Computed values

According to PW91, Bi2LiCsO6 in R3 (remark: doubtful: it includes the strain energy of another functional's geometry) has a formation energy per atom of -1.05 eV atom⁻¹.

At the PET-OMat-S (machine-learned potential) level, Pt2Ir2GeSi3 in Pm shows a formation energy per atom of -0.64 eV atom⁻¹.